δ′-NbN in P63/mmc, Ta substituting for Nb, 1 in 18 | PET-OMat-S (machine-learned potential) | substitution energy -0.11 eV
willemite-II Si$_{3}$N$_{4}$, gallium on the silicon site, 1-in-12 replacement | SevenNet-0 (machine-learned potential) | substitution energy 2.64 eV